First-principles data

electron-impact polar dissociation of In(OAc) gas to OAc⁻ + In⁺; CCSD(T)//ωB97X-D3(BJ) (remark: not checked against measurements); thermochemical threshold energy at 0 K 6.95 eV
gas-phase ion-pair formation e⁻ + SnMe(NH2)2 → Sn(NH2)2⁺ + CH3⁻ + e⁻; CCSD(T)//ωB97X-D3(BJ) (remark: not checked against measurements); thermochemical threshold energy at 0 K 9.30 eV
gas-phase dissociative electron attachment e⁻ + MoO(NMe2) → MoO⁻ + NMe2; B2GP-PLYP-D3(BJ)//ωB97X-D3(BJ) (remark: not checked against measurements; a ground state's spin is unsure); thermochemical threshold energy at 0 K 2.72 eV
reaction CrO₂Cl₂(g) + e⁻ → CrO₂Cl⁺(g) + Cl⁻(g) + e⁻; B2GP-PLYP-D3(BJ)//ωB97X-D3(BJ) (remark: not checked against measurements); thermochemical threshold energy at 0 K 9.91 eV
the gas-phase dissociative electron attachment e⁻ + Ge(OEt)2 → Ge(OEt)⁻ + OEt; B2GP-PLYP-D3(BJ)//ωB97X-D3(BJ) (remark: not checked against measurements; a structure keeps a stray imaginary mode); thermochemical threshold energy at 0 K 3.38 eV
reaction BrNO(g) + e⁻ → NO⁻(g) + Br(g); B2GP-PLYP-D3(BJ)//ωB97X-D3(BJ) (remark: not checked against measurements); thermochemical threshold energy at 0 K 1.00 eV
the gas-phase dissociative ionization e⁻ + SeCl(NH2) → Se(NH2) + Cl⁺ + 2 e⁻; PBE0-D3(BJ)//ωB97X-D3(BJ) (remark: not checked against measurements); thermochemical threshold energy at 0 K 15.57 eV
the gas-phase dissociative ionization e⁻ + AlMe(NMe2)2 → AlMe(NMe2)⁺ + NMe2 + 2 e⁻; PBE0-D3(BJ)//ωB97X-D3(BJ) (remark: not checked against measurements); thermochemical threshold energy at 0 K 10.01 eV
gas-phase dissociative electron attachment e⁻ + ZrCl2(OtBu) → ZrCl2⁻ + OtBu; r2SCAN-D4//ωB97X-D3(BJ) (remark: not checked against measurements); thermochemical threshold energy at 0 K 3.92 eV
reaction SO(OH)₂(g) + e⁻ → S(OH)₂⁻(g) + O(g), parent molecule: sulfurous acid; B2GP-PLYP-D3(BJ)//ωB97X-D3(BJ) (remark: not checked against measurements); thermochemical threshold energy at 0 K 4.75 eV
reaction PO₂Br(g) + e⁻ → POBr⁺(g) + O⁻(g) + e⁻; ωB97M-V//ωB97X-D3(BJ) (remark: not checked against measurements); thermochemical threshold energy at 0 K 14.04 eV
gas-phase dissociative electron attachment e⁻ + MeCHO → HCO⁻ + CH3, parent molecule: acetaldehyde; ωB97M-V//ωB97X-D3(BJ) (remark: not checked against measurements); thermochemical threshold energy at 0 K 3.25 eV
gas-phase ion-pair formation e⁻ + C5F10O → (CF3)2CFCO⁻ (as loosely held pieces) + CF3⁺ + e⁻, parent molecule: perfluoro(3-methyl-2-butanone); ωB97M-V//ωB97X-D3(BJ) (remark: not checked against measurements); thermochemical threshold energy at 0 K 9.78 eV
the gas-phase dissociative ionization e⁻ + BClI2 → BI2⁺ + Cl + 2 e⁻; PBE0-D3(BJ)//ωB97X-D3(BJ) (remark: not checked against measurements); thermochemical threshold energy at 0 K 11.78 eV
dissociative electron capture by gaseous GeHF₂Cl to give GeHFCl + F⁻; PBE0-D3(BJ)//ωB97X-D3(BJ) (remark: not checked against measurements); thermochemical threshold energy at 0 K 1.98 eV
electron-impact cracking of CFClBrI gas to CFClBr⁺ + I + 2e⁻; CCSD(T)//ωB97X-D3(BJ); thermochemical threshold energy at 0 K 9.95 eV
gas-phase ion-pair formation e⁻ + SiH3(OtBu) → SiH3⁻ + OtBu⁺ (rearranged) + e⁻; PBE0-D3(BJ)//ωB97X-D3(BJ) (remark: not checked against measurements); thermochemical threshold energy at 0 K 9.06 eV
reaction InClBr₂(g) + e⁻ → InBr₂⁻(g) + Cl(g); ωB97M-V//ωB97X-D3(BJ) (remark: not checked against measurements); thermochemical threshold energy at 0 K 0.36 eV
the gas-phase dissociative electron attachment e⁻ + SiHClBrI → SiClBrI + H⁻; B2GP-PLYP-D3(BJ)//ωB97X-D3(BJ) (remark: not checked against measurements); thermochemical threshold energy at 0 K 3.09 eV
gas-phase dissociative attachment (e + RuBr₂(CO) → CO + RuBr₂⁻); r2SCAN-D4//ωB97X-D3(BJ) (remark: not checked against measurements); thermochemical threshold energy at 0 K -0.78 eV
reaction Hf(O)H(g) + e⁻ → HfH⁺(g) + O⁻(g) + e⁻; CCSD(T)//ωB97X-D3(BJ) (remark: not checked against measurements); thermochemical threshold energy at 0 K 13.19 eV
dissociative electron capture by gaseous AlH₂(NH₂) to give AlH(NH₂) + H⁻; ωB97M-V//ωB97X-D3(BJ) (remark: not checked against measurements); thermochemical threshold energy at 0 K 2.96 eV
process CF₃OCH₃(g) + e⁻ → CF₃(g) + OCH₃⁺(g, rearranged) + 2e⁻, parent molecule: methyl trifluoromethyl ether; r2SCAN-D4//ωB97X-D3(BJ); thermochemical threshold energy at 0 K 11.54 eV
the gas-phase ion-pair formation e⁻ + CF3C≡CH → CF2CCH⁺ + F⁻ + e⁻, parent molecule: 3,3,3-trifluoropropyne; r2SCAN-D4//ωB97X-D3(BJ) (remark: not checked against measurements); thermochemical threshold energy at 0 K 9.69 eV
gas-phase dissociative electron attachment e⁻ + B(CH2SiMe3)Cl2 → B(CH2SiMe3)Cl⁻ + Cl; r2SCAN-D4//ωB97X-D3(BJ) (remark: not checked against measurements); thermochemical threshold energy at 0 K 4.66 eV
the gas-phase dissociative electron attachment e⁻ + InOCl → InO⁻ + Cl; CCSD(T)//ωB97X-D3(BJ) (remark: not checked against measurements); thermochemical threshold energy at 0 K 0.88 eV
the gas-phase ion-pair formation e⁻ + ZrCl → Zr⁺ + Cl⁻ + e⁻; B2GP-PLYP-D3(BJ)//ωB97X-D3(BJ) (remark: not checked against measurements; a ground state's spin is unsure; an atom's spin-orbit lowering may be too small); thermochemical threshold energy at 0 K 7.63 eV
the gas-phase dissociative ionization e⁻ + ZnI2 → ZnI⁺ + I + 2 e⁻; r2SCAN-D4//ωB97X-D3(BJ) (remark: not checked against measurements); thermochemical threshold energy at 0 K 11.67 eV
gas-phase DEA channel C₃F₆ + e⁻ → C₂F₃ + CF₃⁻, parent molecule: hexafluoropropene; r2SCAN-D4//ωB97X-D3(BJ) (remark: not checked against measurements); thermochemical threshold energy at 0 K 2.87 eV
the gas-phase dissociative electron attachment e⁻ + InMe(nPr) → InMe⁻ + nPr; B2GP-PLYP-D3(BJ)//ωB97X-D3(BJ) (remark: not checked against measurements); thermochemical threshold energy at 0 K 0.75 eV
reaction Rh(O)H₂(g) + e⁻ → Rh(O)H⁻(g) + H(g); PBE0-D3(BJ)//ωB97X-D3(BJ) (remark: not checked against measurements; a ground state's spin is unsure); thermochemical threshold energy at 0 K 0.71 eV
gas-phase dissociative electron attachment e⁻ + YH(NHMe)2 → Y(NHMe)2 + H⁻; B2GP-PLYP-D3(BJ)//ωB97X-D3(BJ) (remark: not checked against measurements); thermochemical threshold energy at 0 K 2.43 eV